Computed values

compound  symmetry  case  method  remark  ΔEf [eV]
ordered Al0.5Ga0.5N  R-3m, No. 166  neutral Al antisite on the Ga site, 28-atom host supercell, chemical potentials taken from the elemental phases  r2SCAN+rVV10  doubtful: it includes the strain energy of another functional's geometry  -2.43
Ta3NbO10  Pm  neutral O vacancy (site 3 of 10), 28-atom cell, from the pure elements  PBEsol  doubtful: it includes the strain energy of another functional's geometry  5.81
ζ′-Au5Sn  -  neutral Sn antisite on the Au site (next to 9 Au and 3 Sn), supercell of 24 atoms, under tin-rich conditions  SevenNet-0 (machine-learned potential)  doubtful: it relaxed to a cell whose proportions differ from the given one's by over 8%  -0.13
Nb4CP3  P3m1, No. 156  neutral Nb-site vacancy (site 6 of 8), 48-atom host supercell, chemical potentials taken from the elemental phases  MACE-MPA-0 (machine-learned potential)  -  1.78
BaTiO3  Amm2, No. 38  neutral Ti-site vacancy, 30-atom host supercell, chemical potentials taken from the elemental phases  SevenNet-0 (machine-learned potential)  -  13.37
WMoSe2Te2  P-6m2, No. 187  neutral Se-site vacancy, 24-atom host supercell, chemical potentials taken from the elemental phases  PET-OMAD-S (machine-learned potential)  doubtful: it includes the strain energy of another functional's geometry  3.24
NbTaTi2Si4  Pmmm, No. 47  neutral Ta-site vacancy, 32-atom host supercell, chemical potentials taken from the elemental phases  SCAN  doubtful: it includes the strain energy of another functional's geometry  2.12
Y2AlSi2  C2/m, No. 12  neutral Y-site vacancy, referenced to the elemental phases, 35 atoms per supercell, biaxial ε∥ = +1.5% in (001)  PBEsol  -  4.31
WMoS2Te2  P3m1, No. 156  neutral W antisite on the Mo site, 24-atom host supercell, chemical potentials taken from the elemental phases  LDA  doubtful: it includes the strain energy of another functional's geometry  0.41
LaGaO3  Imma, No. 74  neutral Ga antisite on the La site, 30-atom host supercell, chemical potentials taken from the elemental phases  PBEsol  -  6.08
In3AlAs4  R3m  neutral As interstitial, 32-atom cell, from the pure elements  PBE  -  2.27
PbGeO4  Pmn2_1, No. 31  neutral Ge-site vacancy, 24-atom host supercell, chemical potentials taken from the elemental phases  LDA  -  11.82
B3 ZnO  -  neutral O-site vacancy, supercell of 32 atoms, under zinc-rich conditions  SevenNet-l3i5+D3(BJ) (machine-learned potential)  -  1.16
Ge3Si5  Pmm2  neutral Si-on-Ge antisite (site 2 of 3), 32-atom cell, Ge-rich  vdW-DF-C09  doubtful: it includes the strain energy of another functional's geometry  -0.09
BiSb7  R3m  neutral Sb vacancy (site 2 of 3), 32-atom cell, Sb-rich  PBE  doubtful  1.59
InGa3Al2N6  Cm, No. 8  neutral Al-site vacancy (site 2 of 2), 36-atom host supercell, chemical potentials taken from the elemental phases  PBEsol  -  9.32
MoSi3C4  P3m1, No. 156  neutral native C interstitial, 32-atom host supercell, chemical potentials taken from the elemental phases  PBE  -  1.85
triclinic RuP4  -  neutral P-site vacancy (site 1 of 6), supercell of 30 atoms, under phosphorus-rich conditions  r2SCAN  doubtful: it includes the strain energy of another functional's geometry  3.49
W3MoSe7Te  Cm, No. 8  neutral Mo antisite on the Se site (site 3 of 7), 24-atom host supercell, chemical potentials taken from the elemental phases  r2SCAN+rVV10  doubtful: it includes the strain energy of another functional's geometry  5.10
RbBe2BO3F2  R32, No. 155  neutral Be-site vacancy, 36-atom host supercell, chemical potentials taken from the elemental phases  PBE  -  10.03
BiSb3Se3Te3  Cm, No. 8  neutral Se-site vacancy (site 2 of 3), 30-atom host supercell, chemical potentials taken from the elemental phases  PET-MAD-S 1.6+D3(BJ) (machine-learned potential)  -  1.78
vacancy-ordered double perovskite Cs2MoCl6  Fm-3m, No. 225  neutral native Cl interstitial, 36-atom host supercell, chemical potentials taken from the elemental phases  MACE-MPA-0 (machine-learned potential)  -  0.66
ordered NaCl0.8Br0.2  R-3m, No. 166  neutral Cl-site vacancy (site 1 of 2), 30-atom host supercell, chemical potentials taken from the elemental phases  PET-OMat-S (machine-learned potential)  -  4.41
Se  P3_121, No. 152  neutral monovacancy, 27-atom host supercell, chemical potentials taken from the elemental phases  PBEsol  -  1.21